Relaxed structures from a DFT study of the Cd vacancy at the Te core of the 30° Shockley partial in CdTe (F-43m)

They can include metastable forms and reference structures, such as a clean host or a free molecule. Learned potentials proposed many of the starting structures, and made any amorphous part.

The defect in the dipole's cell (Cd287Te288, charge +1, net moment 1 μB), relaxed in r2SCAN:
575
Lattice="24.8616 -22.7179 1.0841 23.4425 22.7179 -1.3517 0 0 18.5481" pbc="T T T"
Cd 17.105 11.763 -0.567
Cd 33.168 11.841 -0.643
Te 17.145 14.625 -0.557
Te 27.866 7.074 -0.459
Cd 22.466 7.975 -0.463
Cd 30.523 8.044 -0.524
Te 22.485 10.825 -0.494
Te 30.508 10.872 -0.536
Cd 25.16 11.788 -0.485
Te 25.205 14.632 -0.451
Cd 19.839 15.552 -0.468
Cd 27.882 15.602 -0.487
Cd 27.921 4.241 -0.37
Te 19.911 18.403 -0.379
Te 27.966 18.441 -0.394
Cd 22.609 19.364 -0.351
Cd 25.439 0.454 -0.15
Cd 33.478 0.515 -0.147
Cd 23.008 -3.319 0.061
Cd 31.105 -3.342 0.093
Te 20.344 -4.26 0.168
Te 36.636 -4.2 0.191
Cd 36.615 -7.086 0.303
Te 17.759 -8.026 0.42
Cd 14.995 -3.409 0.451
Te 14.53 -0.613 0.46
Cd 39.349 -3.388 0.607
Cd 12.412 -7.179 0.654
Te 9.724 -8.059 0.777
Te 12.38 -4.386 0.89
Cd 7.216 -3.333 0.877
Te 39.606 -0.51 0.927
Te 47.624 -0.508 0.875
Cd 44.972 0.453 0.932
Cd 4.671 0.482 1.142
Te 7.335 -0.489 1.169
Te 4.912 3.32 1.318
Cd 7.631 4.245 1.348
Cd 39.959 4.363 1.336
Te 7.673 7.103 1.418
Te 39.934 7.164 1.426
Te 13.045 3.052 1.535
Cd 10.378 8.021 1.492
Cd 37.239 0.752 1.566
Te 37.254 3.507 1.643
Cd 34.53 8.115 1.642
Cd 13.08 11.806 1.614
Cd 15.598 4.161 1.717
Te 15.751 7.03 1.69
Te 34.531 10.926 1.667
Te 31.89 7.108 1.79
Cd 18.432 7.961 1.795
Te 18.454 10.821 1.756
Te 26.502 10.846 1.834
Cd 21.135 11.764 1.82
Cd 29.169 11.823 1.79
Te 21.18 14.615 1.848
Te 29.2 14.656 1.833
Te 21.188 3.262 1.898
Cd 23.867 4.2 1.947
Cd 31.92 4.286 1.865
Te 23.831 7.044 1.862
Cd 26.5 8.007 1.858
Cd 23.863 15.573 1.869
Cd 26.631 19.388 1.933
Te 29.29 3.289 1.952
Te 23.941 18.416 1.957
Te 18.556 -0.502 2.103
Cd 21.262 0.425 2.116
Te 26.845 -0.5 2.153
Te 34.867 -0.501 2.182
Cd 29.494 0.464 2.15
Cd 24.417 -18.455 2.449
Te 24.381 -4.266 2.375
Te 32.504 -4.255 2.423
Cd 27.049 -3.331 2.357
Te 21.734 -19.437 2.526
Te 24.485 -15.62 2.535
Cd 27.169 -14.662 2.495
Te 27.19 -11.82 2.52
Cd 29.873 -10.879 2.522
Te 29.863 -8.031 2.48
Cd 24.465 -7.099 2.483
Cd 32.548 -7.115 2.525
Cd 35.197 -3.368 2.473
Cd 18.968 -3.299 2.471
Cd 19.183 -14.641 2.636
Te 35.251 -11.833 2.583
Cd 21.835 -10.874 2.581
Te 21.796 -8.046 2.557
Te 37.961 -8.038 2.638
Te 19.16 -11.824 2.683
Cd 40.663 -7.156 2.843
Cd 16.411 -7.099 2.759
Te 16.337 -4.278 2.79
Cd 13.779 -10.89 2.888
Te 40.72 -4.288 2.926
Te 13.758 -8.079 2.97
Cd 43.438 -3.375 3.025
Cd 8.431 -7.074 3.114
Te 11.403 -0.352 3.072
Te 8.484 -4.251 3.221
Cd 11.117 -3.111 3.2
Te 43.616 -0.526 3.241
Cd 41.001 0.501 3.252
Te 3.306 -0.485 3.431
Cd 0.651 0.473 3.47
Cd 8.811 0.495 3.495
Te 41.195 3.305 3.637
Te 8.964 3.353 3.674
Cd 11.726 4.262 3.674
Te 11.698 7.112 3.835
Cd 38.592 8.089 3.762
Te 35.9 7.2 3.949
Te 14.42 10.85 3.946
Cd 35.854 4.404 3.976
Cd 14.405 7.979 4
Cd 33.176 11.848 3.996
Te 17.131 3.235 4.051
Te 19.795 7.032 4.127
Cd 30.527 8.045 4.111
Te 22.479 10.827 4.143
Te 30.515 10.873 4.1
Cd 17.109 11.767 4.069
Te 17.147 14.628 4.08
Te 33.278 3.318 4.19
Cd 19.803 4.179 4.211
Te 27.87 7.074 4.175
Cd 22.47 7.98 4.177
Cd 25.154 11.787 4.153
Te 25.188 14.628 4.188
Cd 19.841 15.552 4.167
Cd 27.863 15.599 4.155
Te 25.27 3.284 4.269
Cd 27.927 4.241 4.262
Te 19.911 18.403 4.257
Te 27.923 18.436 4.255
Cd 22.609 19.365 4.28
Te 22.786 -0.491 4.399
Cd 25.449 0.452 4.435
Te 30.863 -0.506 4.48
Cd 17.386 0.431 4.536
Cd 33.477 0.513 4.487
Cd 28.428 -18.446 4.72
Te 28.426 -4.263 4.684
Cd 23.012 -3.312 4.68
Cd 31.103 -3.342 4.725
Te 25.734 -19.411 4.76
Te 28.503 -15.603 4.807
Cd 31.198 -14.662 4.816
Te 31.223 -11.81 4.841
Cd 25.845 -10.88 4.837
Te 25.82 -8.041 4.801
Cd 28.495 -7.105 4.791
Te 20.36 -4.273 4.76
Te 36.636 -4.199 4.83
Cd 20.441 -18.456 4.851
Te 20.485 -15.629 4.944
Cd 23.163 -14.665 4.859
Te 23.168 -11.831 4.893
Cd 33.916 -10.885 4.899
Te 33.925 -8.02 4.854
Cd 20.444 -7.1 4.874
Cd 36.613 -7.084 4.942
Cd 17.819 -10.912 5.015
Te 17.795 -8.096 5.023
Te 15.131 -11.818 5.191
Cd 15.056 -3.385 5.185
Cd 39.35 -3.387 5.246
Cd 12.412 -7.111 5.29
Te 9.738 -8.052 5.42
Te 12.391 -4.3 5.427
Cd 7.156 -3.295 5.54
Te 47.618 -0.508 5.516
Te 39.608 -0.51 5.567
Cd 12.414 0.435 5.555
Cd 44.966 0.455 5.572
Te 15.042 -0.633 5.705
Te 7.282 -0.457 5.693
Cd 4.64 0.511 5.748
Te 4.882 3.341 5.962
Cd 7.594 4.283 5.963
Cd 39.96 4.354 5.974
Te 12.969 3.249 6.062
Te 7.655 7.131 6.064
Te 39.938 7.155 6.064
Cd 37.239 0.748 6.206
Cd 10.36 8.031 6.154
Te 37.254 3.503 6.282
Cd 15.699 4.071 6.341
Te 15.733 6.969 6.326
Cd 34.533 8.111 6.279
Te 34.531 10.922 6.306
Cd 13.08 11.809 6.253
Te 31.891 7.108 6.426
Cd 18.404 7.942 6.431
Te 18.442 10.806 6.393
Cd 29.178 11.825 6.425
Te 21.256 3.28 6.529
Cd 31.923 4.287 6.501
Te 23.854 7.072 6.499
Cd 26.523 8.023 6.494
Te 26.509 10.859 6.47
Cd 21.123 11.755 6.459
Te 21.17 14.608 6.487
Te 29.194 14.656 6.469
Cd 23.852 15.57 6.509
Te 29.294 3.291 6.586
Cd 23.916 4.236 6.582
Te 23.921 18.414 6.6
Cd 26.602 19.397 6.577
Te 18.949 -0.52 6.793
Te 26.843 -0.49 6.766
Te 34.862 -0.499 6.819
Cd 21.571 0.456 6.779
Cd 29.494 0.464 6.777
Te 24.387 -4.261 6.997
Cd 27.052 -3.32 6.989
Cd 24.413 -18.453 7.082
Cd 27.167 -14.658 7.127
Te 29.858 -8.027 7.117
Cd 24.467 -7.096 7.115
Te 32.498 -4.25 7.061
Cd 35.192 -3.366 7.11
Cd 19.039 -3.335 7.103
Te 21.73 -19.434 7.162
Te 24.483 -15.617 7.172
Te 27.186 -11.816 7.157
Te 35.249 -11.824 7.232
Cd 21.838 -10.876 7.216
Cd 29.869 -10.876 7.154
Te 21.8 -8.048 7.186
Cd 32.543 -7.11 7.161
Cd 19.19 -14.657 7.276
Te 19.168 -11.842 7.325
Te 37.962 -8.036 7.277
Cd 16.468 -7.242 7.381
Te 16.463 -4.446 7.396
Cd 13.771 -10.879 7.516
Cd 40.665 -7.154 7.481
Te 13.762 -8.066 7.589
Te 40.724 -4.287 7.564
Cd 8.419 -7.078 7.744
Cd 43.444 -3.375 7.663
Cd 11.139 -3.262 7.768
Te 8.462 -4.254 7.851
Te 43.62 -0.526 7.885
Cd 41.004 0.5 7.894
Te 11.192 -0.443 7.978
Cd 8.565 0.509 8.04
Te 3.306 -0.477 8.061
Cd 0.65 0.473 8.111
Te 8.906 3.338 8.298
Te 41.198 3.304 8.278
Cd 11.655 4.189 8.377
Cd 38.591 8.088 8.394
Te 11.692 7.057 8.473
Cd 35.853 4.404 8.614
Te 35.9 7.2 8.589
Cd 14.396 7.955 8.626
Te 14.416 10.828 8.579
Cd 33.187 11.862 8.634
Te 17.191 3.226 8.692
Te 30.526 10.885 8.738
Cd 17.102 11.76 8.705
Te 17.144 14.621 8.718
Te 33.276 3.32 8.829
Cd 19.857 4.201 8.826
Te 19.807 7.049 8.756
Te 27.886 7.09 8.814
Cd 22.483 7.994 8.811
Cd 30.543 8.058 8.75
Te 22.484 10.839 8.78
Cd 25.16 11.794 8.79
Te 25.19 14.635 8.825
Cd 19.839 15.55 8.807
Cd 27.864 15.603 8.793
Te 25.3 3.298 8.909
Cd 27.951 4.259 8.901
Te 19.912 18.402 8.899
Te 27.921 18.441 8.888
Cd 22.61 19.366 8.931
Te 15.034 -0.682 9.117
Te 22.916 -0.493 9.107
Te 30.852 -0.5 9.12
Cd 17.615 0.426 9.108
Cd 25.556 0.473 9.106
Cd 33.468 0.514 9.124
Te 28.419 -4.256 9.322
Cd 23.06 -3.322 9.328
Te 25.718 -19.41 9.4
Cd 28.404 -18.434 9.362
Te 28.49 -15.593 9.449
Te 25.814 -8.034 9.442
Cd 28.491 -7.1 9.429
Te 20.414 -4.29 9.41
Cd 31.098 -3.337 9.364
Cd 20.445 -18.455 9.493
Cd 23.165 -14.66 9.499
Cd 31.179 -14.642 9.46
Te 23.166 -11.826 9.536
Te 31.216 -11.794 9.481
Cd 25.843 -10.874 9.478
Cd 33.909 -10.87 9.541
Te 33.921 -8.009 9.493
Cd 20.466 -7.114 9.518
Te 36.634 -4.195 9.466
Te 20.486 -15.628 9.593
Cd 36.612 -7.079 9.578
Cd 17.832 -10.947 9.668
Te 17.828 -8.136 9.687
Cd 15.136 -3.426 9.704
Te 15.132 -11.819 9.815
Cd 12.432 -7.098 9.922
Cd 39.349 -3.386 9.882
Te 9.754 -8.036 10.046
Te 12.441 -4.284 10.052
Cd 7.153 -3.297 10.178
Te 39.605 -0.509 10.205
Te 47.631 -0.507 10.166
Cd 44.977 0.454 10.215
Cd 12.685 0.406 10.34
Te 7.255 -0.458 10.361
Cd 4.613 0.51 10.394
Te 4.869 3.34 10.598
Cd 7.569 4.295 10.601
Cd 39.96 4.359 10.611
Te 13.043 3.237 10.702
Te 7.651 7.138 10.697
Te 39.936 7.161 10.7
Cd 37.235 0.749 10.844
Cd 10.361 8.027 10.779
Te 37.254 3.504 10.919
Cd 34.536 8.122 10.917
Te 34.536 10.934 10.945
Cd 13.08 11.806 10.882
Cd 15.776 4.098 10.983
Te 15.747 6.984 10.957
Te 18.449 10.816 11.029
Cd 31.927 4.295 11.143
Te 23.862 7.081 11.134
Te 31.896 7.116 11.069
Cd 18.421 7.955 11.065
Cd 26.53 8.032 11.131
Te 26.516 10.868 11.107
Cd 21.131 11.764 11.098
Cd 29.185 11.835 11.06
Te 21.179 14.616 11.126
Te 29.207 14.668 11.104
Te 21.27 3.295 11.164
Te 29.299 3.298 11.232
Cd 23.933 4.244 11.215
Cd 23.862 15.576 11.151
Te 23.942 18.42 11.243
Cd 26.63 19.395 11.227
Te 18.96 -0.511 11.435
Cd 21.581 0.474 11.409
Cd 29.514 0.473 11.437
Te 26.865 -0.485 11.459
Te 34.857 -0.498 11.456
Cd 27.061 -3.319 11.64
Cd 24.413 -18.451 11.73
Te 24.395 -4.258 11.667
Te 32.495 -4.248 11.698
Cd 35.19 -3.364 11.746
Cd 19.06 -3.333 11.714
Te 21.732 -19.434 11.806
Te 24.481 -15.615 11.815
Cd 27.164 -14.656 11.776
Te 27.184 -11.813 11.798
Cd 29.866 -10.871 11.8
Te 21.801 -8.043 11.848
Te 29.855 -8.022 11.756
Cd 24.47 -7.094 11.766
Cd 32.541 -7.108 11.803
Cd 19.189 -14.653 11.926
Te 35.249 -11.829 11.863
Cd 21.838 -10.871 11.863
Te 37.961 -8.039 11.91
Te 19.168 -11.837 11.995
Cd 16.476 -7.189 11.993
Te 16.464 -4.388 11.991
Cd 13.782 -10.882 12.143
Cd 40.663 -7.157 12.117
Te 13.784 -8.069 12.209
Te 40.721 -4.289 12.2
Cd 43.439 -3.376 12.301
Cd 8.435 -7.073 12.373
Cd 11.151 -3.256 12.383
Te 8.478 -4.245 12.482
Te 43.618 -0.526 12.52
Cd 41.003 0.503 12.529
Cd 8.646 0.556 12.621
Te 3.328 -0.479 12.728
Te 11.257 -0.441 12.654
Cd 0.665 0.47 12.764
Te 41.196 3.307 12.915
Te 8.932 3.369 12.918
Cd 11.687 4.2 13.007
Cd 38.596 8.1 13.031
Te 11.704 7.063 13.096
Te 35.904 7.206 13.225
Te 14.418 10.84 13.211
Te 15.045 -0.677 13.303
Te 17.207 3.244 13.341
Cd 35.856 4.41 13.251
Cd 14.405 7.97 13.256
Cd 17.106 11.763 13.342
Cd 33.186 11.872 13.274
Te 19.814 7.063 13.393
Cd 22.491 8.003 13.447
Cd 30.538 8.062 13.39
Te 22.494 10.848 13.418
Te 30.527 10.891 13.376
Cd 25.17 11.803 13.429
Te 17.146 14.625 13.354
Cd 19.84 15.551 13.445
Cd 27.886 15.612 13.437
Te 33.28 3.322 13.469
Cd 19.867 4.217 13.459
Cd 27.939 4.256 13.543
Te 27.882 7.089 13.454
Te 25.209 14.645 13.464
Te 19.912 18.403 13.534
Te 27.967 18.453 13.537
Te 25.285 3.296 13.555
Cd 22.61 19.363 13.565
Cd 17.544 0.42 13.72
Te 22.843 -0.48 13.788
Te 30.863 -0.499 13.775
Cd 25.498 0.468 13.766
Cd 33.478 0.517 13.769
Te 25.73 -19.412 14.042
Cd 28.419 -18.442 14.015
Te 28.426 -4.256 13.971
Cd 23.034 -3.31 13.979
Cd 31.103 -3.337 14.006
Cd 20.443 -18.453 14.135
Te 28.497 -15.601 14.092
Cd 23.162 -14.658 14.141
Cd 31.187 -14.653 14.107
Te 31.22 -11.803 14.119
Cd 25.843 -10.875 14.12
Te 25.817 -8.035 14.088
Te 33.923 -8.021 14.127
Cd 28.493 -7.1 14.073
Te 20.377 -4.264 14.071
Te 36.633 -4.199 14.1
Te 20.485 -15.627 14.239
Te 23.166 -11.824 14.18
Cd 33.915 -10.886 14.181
Cd 20.448 -7.092 14.165
Cd 36.612 -7.084 14.213
Cd 17.818 -10.885 14.315
Te 17.791 -8.067 14.343
Cd 15.116 -3.278 14.281
Te 15.133 -11.806 14.454
Cd 12.448 -7.127 14.54
Cd 39.347 -3.388 14.518
Te 12.483 -4.312 14.634
Te 9.76 -8.024 14.683
Te 39.606 -0.51 14.839
Te 47.626 -0.51 14.803
Cd 44.973 0.452 14.85
Cd 7.215 -3.328 14.854
Cd 13.062 0.422 14.87
Te 7.38 -0.46 14.987
Cd 4.692 0.486 15.039
Te 4.911 3.325 15.24
Cd 39.961 4.366 15.249
Te 13.052 3.261 15.332
Cd 7.614 4.283 15.258
Te 7.667 7.124 15.341
Te 39.936 7.168 15.338
Cd 10.385 8 15.428
Cd 37.242 0.755 15.481
Cd 13.079 11.804 15.52
Te 37.256 3.51 15.556
Cd 15.758 4.155 15.597
Te 15.746 7.026 15.595
Cd 34.534 8.12 15.552
Te 34.537 10.932 15.579
Te 31.893 7.112 15.705
Cd 18.429 7.964 15.705
Te 18.453 10.823 15.668
Te 26.528 10.875 15.744
Cd 21.136 11.766 15.737
Cd 29.197 11.863 15.698
Te 29.254 14.701 15.741
Te 21.23 3.293 15.815
Cd 31.921 4.29 15.779
Te 23.854 7.074 15.772
Cd 26.523 8.036 15.769
Te 21.182 14.617 15.762
Cd 23.866 15.574 15.786
Te 29.291 3.293 15.87
Cd 23.903 4.233 15.859
Te 23.942 18.419 15.875
Cd 26.626 19.396 15.858
Te 18.784 -0.507 16.108
Te 26.839 -0.489 16.102
Te 34.869 -0.499 16.096
Cd 21.444 0.471 16.081
Cd 29.491 0.468 16.077
Te 24.383 -4.259 16.305
Te 32.502 -4.251 16.335
Cd 27.051 -3.321 16.28
Te 21.734 -19.438 16.442
Cd 24.415 -18.454 16.366
Cd 27.166 -14.659 16.413
Te 27.188 -11.818 16.434
Cd 29.871 -10.878 16.436
Te 29.862 -8.029 16.392
Cd 24.462 -7.094 16.405
Cd 32.546 -7.11 16.436
Cd 35.196 -3.366 16.384
Cd 19.008 -3.331 16.381
Te 24.484 -15.619 16.45
Te 35.255 -11.85 16.502
Cd 21.832 -10.862 16.5
Te 21.79 -8.033 16.487
Te 37.96 -8.04 16.546
Cd 19.183 -14.63 16.562
Te 19.158 -11.812 16.628
Cd 16.425 -7.086 16.643
Te 16.353 -4.263 16.64
Cd 13.782 -10.876 16.785
Cd 40.662 -7.157 16.754
Te 40.72 -4.29 16.836
Te 13.766 -8.061 16.859
Cd 43.438 -3.376 16.937
Cd 8.486 -6.994 17.015
Te 8.657 -4.156 17.122
Cd 11.444 -3.266 17.054
Te 43.614 -0.527 17.155
Cd 41 0.503 17.164
Te 3.344 -0.479 17.349
Te 12.215 -0.494 17.419
Cd 0.679 0.471 17.388
Cd 8.228 0.706 17.388
Te 41.196 3.307 17.55
Te 9.03 3.356 17.56
Te 11.712 7.016 17.744
Cd 38.594 8.104 17.67
Cd 11.885 4.133 17.801
Cd 35.854 4.412 17.887
Te 35.903 7.208 17.861
Cd 14.391 7.974 17.911
Te 14.415 10.844 17.851
Te 17.089 3.246 17.988
Te 19.79 7.022 18.031
Te 33.28 3.321 18.103
Cd 19.781 4.162 18.107
Cd 17.115 0.401 18.208
Te 25.263 3.283 18.192
Te 22.773 -0.491 18.419
Te 30.865 -0.505 18.401
Cd 28.43 -18.449 18.645
Te 28.429 -4.264 18.601
Te 25.739 -19.413 18.674
Te 28.503 -15.607 18.723
Cd 31.192 -14.658 18.747
Te 25.821 -8.04 18.718
Cd 28.497 -7.106 18.705
Cd 20.442 -18.455 18.766
Cd 23.164 -14.661 18.773
Te 23.169 -11.828 18.808
Te 31.223 -11.808 18.754
Cd 25.846 -10.879 18.753
Cd 33.916 -10.881 18.807
Te 33.925 -8.018 18.762
Cd 20.43 -7.09 18.805
Te 20.486 -15.628 18.862
Cd 17.802 -10.849 18.943
Te 15.129 -11.801 19.096
